Calculated properties

amorphous As₃₅Te₆₀Se₅ (at.%) by r2SCAN+rVV10 (remark: a learned potential made the glass; this method failed its lab check; its conductivities tend to be low) => thermal conductivity at 300 K from Allen-Feldman theory 0.132 W/(m K), α(300 K) 0.109 mm²/s
Fe₈₈B₆P₆ glass (at.%) by r2SCAN (remark: a learned potential made the glass) => dens. 7.361 g/cm3, CN_avg 12.44, average distance between bonded atoms 2.555 Å, energy of formation from the elements 0.040 eV/atom
Co₆₈Ta₂₀W₁₂ glass (at.%) by r2SCAN (remark: a learned potential made the glass; some cells are partly ordered) => mass density ρm 12.8 g/cm3
amorphous Sb₄₉Te₃₂S₁₉ (at.%) by r2SCAN+rVV10 (remark: a learned potential made the glass; this method failed its lab check; its conductivities tend to be low) => thermal conductivity at 300 K from Allen-Feldman theory 0.162 W/(m K), α(300 K) 0.131 mm²/s
amorphous HfO₂–ZrO₂–SrO (51 mol% HfO₂, 40 mol% ZrO₂, 9 mol% SrO) by r2SCAN+rVV10 (remark: a learned potential made the glass) => isochoric specific heat capacity from harmonic phonons at 100 K 0.139 kJ/(kg K), isochoric specific heat capacity from harmonic phonons at 150 K 0.210 kJ/(kg K), isochoric specific heat capacity from harmonic phonons at 200 K 0.265 kJ/(kg K), isochoric specific heat capacity from harmonic phonons at 250 K 0.306 kJ/(kg K), isochoric specific heat capacity from harmonic phonons at 300 K 0.335 kJ/(kg K), isochoric specific heat capacity from harmonic phonons at 400 K 0.372 kJ/(kg K)
amorphous Ge₁₄Si₂₃Se₆₃ (at.%) by r2SCAN+rVV10 (remark: a learned potential made the glass) => mass density ρm 3.58 g/cm3
amorphous O₆₆.₆₇Zr₁₆.₆₇Si₁₆.₆₇, substitutional phosphorus on the silicon site by HSE06 (remark: this method failed its lab check; a learned potential made the glass) => standard deviation of the (+1/-1) charge transition level above the VBM across sites 0.25 eV
amorphous Si23Ge22S55 by r2SCAN+rVV10 (remark: a learned potential made the glass) => dens. 2.562 g/cm3, E 21.097 GPa, CN_avg 2.843, average distance between bonded atoms 2.249 Å, energy of formation from the elements -0.407 eV/atom
amorphous As₁₂Sb₁₉Te₃₈Se₃₁ (at.%) by r2SCAN+rVV10 (remark: a learned potential made the glass) => isochoric specific heat capacity from harmonic phonons at 500 K 0.235 kJ/(kg K), isochoric specific heat capacity from harmonic phonons at 600 K 0.235 kJ/(kg K)
amorphous ZrO₂-HfO₂ (molar ratio 94:6) by r2SCAN+rVV10 (remark: a learned potential made the glass; this method failed its lab check; its conductivities tend to be low) => thermal conductivity at 300 K from Allen-Feldman theory 1.05 W/(m K), α(300 K) 0.413 mm²/s
amorphous Fe49Co27B24 by r2SCAN (remark: a learned potential made the glass) => isochoric specific heat capacity from harmonic phonons at 500 K 0.513 kJ/(kg K), isochoric specific heat capacity from harmonic phonons at 600 K 0.522 kJ/(kg K)
amorphous ZnO–GeO₂ (74 mol% ZnO, 26 mol% GeO₂) by r2SCAN+rVV10 (remark: a learned potential made the glass) => mean Born charge of Ge 3.30 e, mean Born charge of O -1.92 e, mean Born charge of Zn 2.10 e